We ran SevenNet-l3i5 (machine-learned potential) on ordered MgSnS1.5Se0.5 (Cm, no. 8) and found that its softest optical mode frequency at q = 0 (negative if unstable) is 39.24 cm-1.
We ran MACE-MPA-0 (machine-learned potential) on ordered Na0.5Li0.5BiO3 (Cmmm, no. 65) and found that its softest optical mode frequency at q = 0 (negative if unstable) is -198.1 cm-1.
When ScB7N8 (Cm, no. 8) is calculated with PET-MAD-S 1.6+D3(BJ) (machine-learned potential), the softest optical mode frequency at q = 0 (negative if unstable) is 98.37 cm-1.
We ran rigid-ion Morse (force field) on ordered Mg0.5Zn0.5Sc2O4 (F-43m, no. 216) and found that its softest optical mode frequency at q = 0 (negative if unstable) is 176.9 cm-1.
When Cd3Mn3O8 (C2/m, no. 12) is calculated with MACE-MPA-0 (machine-learned potential), the softest optical mode frequency at q = 0 (negative if unstable) is -246.9 cm-1.
We ran PET-OMat-S (machine-learned potential) on GaAlN2 (P4/mmm) (on the lattice of ScAlN2) and found that its softest optical mode frequency at q = 0 (negative if unstable) is 120.1 cm-1.
When CuBS2 (R3m) is calculated with PET-OMat-S (machine-learned potential), the softest optical mode frequency at q = 0 (negative if unstable) is 115.3 cm-1.
We ran PBE+D3(BJ) on ordered InTe0.5Se0.5 (R3m, no. 160) and found that its softest optical mode frequency at q = 0 (negative if unstable) is 35.72 cm-1.
We ran PBEsol on Ag2KCl3 (Immm, no. 71) (at the lattice parameters of KNa2Cl3) and found that its softest optical mode frequency at q = 0 (negative if unstable) is -96.16 cm-1.
We ran optB88-vdW on ordered GaP0.5Sb0.5 (P-4m2, no. 115) (at the lattice parameters of Ga2AsSb) and found that its softest optical mode frequency at q = 0 (negative if unstable) is 73.56 cm-1.
We ran PBEsol on Ti2PbBaO6 (P4/mmm, no. 123) (at 15 GPa) and found that its softest optical mode frequency at q = 0 (negative if unstable) is 27.07 cm-1.
When Ta3GeSi5 (Cm, no. 8) is calculated with PET-OMat-S (machine-learned potential), the softest optical mode frequency at q = 0 (negative if unstable) is 106.8 cm-1.